Q: What does PBEsol give for Cs5RbAu4I2 (space group C2/m, #12)?
A: The mean atomic volume is 47.8 Å³ per atom.

Task: estimate the HSE06 result for Rb2InBiI6 (space group R3, #146) (at 4 gigapascals).
Answer: mean atomic volume 38.8 Å³ per atom

Task: estimate the PET-OMAD-S (machine-learned potential) result for Mg6IrRh2Cu3 (space group C2/m, #12) (at 3 gigapascals).
Answer: mean atomic volume 14.3 Å³ per atom

Task: estimate the PBEsol result for potassium calcium bromide (space group Cmcm, #63).
Answer: mean atomic volume 31.4 Å³ per atom

Task: estimate the HSE06 result for GdScO2 (space group R-3m, #166) (at 12 gigapascals).
Answer: mean atomic volume 15.9 Å³ per atom

Q: What does PBEsol give for PdIn2 (space group I4/mcm, #140)?
A: The mean atomic volume is 20.0 Å³ per atom.

Q: What does MS0 give for LuSb2O4Cl (space group P4/mmm, #123) ((100)-plane biaxial strain: +2.4%)?
A: The mean atomic volume is 15.8 Å³ per atom.

Q: What does PET-OMat-S (machine-learned potential) give for elpasolite Cs2KAlF6 (space group Fm-3m, #225)?
A: The mean atomic volume is 18.4 Å³ per atom.

Task: estimate the MACE-MPA-0 (machine-learned potential) result for MgRhCuGa (space group Pmmm, #47).
Answer: mean atomic volume 14.3 Å³ per atom

Task: estimate the r2SCAN+rVV10 result for CrHfWN3 (space group P3m1).
Answer: mean atomic volume 10.0 Å³ per atom

Q: What does LDA give for AgIn2AsSe2 (space group I-4m2, #119)?
A: The mean atomic volume is 26.6 Å³ per atom.

Q: What does PBEsol give for calcium nitride fluoride (space group R-3m, #166)?
A: The mean atomic volume is 15.1 Å³ per atom.